hydroxylated anatase TiO2(001), with 4.7 terminal OH per nm², Ti atom (in C8H25N4Ti; bonded to 4 N, and to O of the surface) of reacted Ti(NMe2)4 (turned into C8H25N4Ti (with H from the slab, on O)), coverage 0.78 per nm² / r²SCAN ΔSCF on r²SCAN+rVV10 geometries (remark: not checked against measurements; the real surface's full reconstruction is left out; other products may be lower; less sure for a transition metal in a compound) / core-level Ti 2p3/2 binding-energy shift (relative to Ti bonded to 4 N in gaseous Ti(NMe2)4) 1.22 eV / initial-state part of the Ti 2p3/2 shift (relative to Ti bonded to 4 N in gaseous Ti(NMe2)4) 2.27 eV / final-state (screening) part of the Ti 2p3/2 shift (relative to Ti bonded to 4 N in gaseous Ti(NMe2)4) -1.05 eV
bare TiN (100) substrate, surface Ti atom (bonded to 5 N, and to Cl of the adsorbate; 0.1 Å below the adsorbate-free surface's top heavy atom; one of 2 alike) beside intact adsorbed AlMeCl2, adsorbate coverage of 0.86 per nm² / RPBE ΔSCF on r²SCAN+rVV10 geometries (remark: its lab check passed, but had no case like this) / Ti 2p3/2 core-level shift with respect to the substrate line 0.05 eV
bare NiSi(010), in the setting Pnma, whose b is the shortest axis, Ti atom (in I2Ti; bonded to 2 I, and to 3 Si and 3 Ni of the surface) of reacted TiI4 (split into I2Ti (on Ni and Si), I (on Si) and I (on Ni)), coverage 0.89 per nm² / PBEsol ΔSCF on r²SCAN+rVV10 geometries (remark: not checked against measurements; the thin slab distorts; the surface is metastable, as it has a lower form; other products may be lower; less sure for a transition metal in a compound) / core-level Ti 2p3/2 binding-energy shift (relative to Ti bonded to 4 I in gaseous titanium tetraiodide, after adding the adsorbate-free surface's work function) -3.94 eV
clean α-Al₂O₃(0001), Ti atom (bonded to 4 Br, and to 3 O of the surface) of intact adsorbed TiBr4, adsorbate coverage of 0.73 per nm² / PBEsol ΔSCF on r²SCAN+rVV10 geometries (remark: not checked against measurements; partly dissociated, with a bond stretched by over 18%; less sure, as electrons probably drifted into a level that the hole pulls down; less sure for a transition metal in a compound) / Ti 2p3/2 CLS relative to Ti coordinated to 4 Br in an isolated TiBr₄ molecule -1.12 eV
Si(100)-(2×1), with one OH and one H on each dimer, and every OH on the same side of the row, Ti atom (bonded to 4 O, and to O of the surface) of intact adsorbed Ti(OMe)4, coverage 0.85 per nm² / r²SCAN ΔSCF on r²SCAN+rVV10 geometries (remark: not checked against measurements; the surface is metastable, as it has a lower form; at best metastable, as a reacted form is lower; less sure, as electrons probably drifted into a level that the hole pulls down; less sure for a transition metal in a compound) / core-level Ti 2p3/2 binding-energy shift (relative to Ti bonded to 4 O in gaseous Ti(OMe)4) -0.81 eV / final-state (screening) part of the Ti 2p3/2 shift (relative to Ti bonded to 4 O in gaseous Ti(OMe)4) -1.31 eV
bare C54-TiSi2(001), surface Ti atom (bonded to 8 Si, and to N of the adsorbate; 0.1 Å below the adsorbate-free surface's top heavy atom) beside intact adsorbed NH, coverage 0.64 per nm² / PBEsol ΔSCF on r²SCAN+rVV10 geometries (remark: its lab check passed, but had no case like this; the thin slab distorts; the surface is metastable, as it has a lower form) / Ti 2p3/2 core-level shift with respect to the substrate line 0.44 eV